| crystal | symmetry | functional | electrons per atom (filled shells, Co 3d) | band centre from the Fermi level (filled shells, Co 3d) [eV] | electrons per atom (filled shells, Sb 5s) | band centre from the Fermi level (filled shells, Sb 5s) [eV] | electrons per atom (filled shells, Sb 5p) | band centre from the Fermi level (filled shells, Sb 5p) [eV] |
|---|---|---|---|---|---|---|---|---|
| tetragonal MgCoSb | P4/nmm | r2SCAN | 8.1 | -1.62 | 1.7 | -10.09 | 4.2 | -3.66 |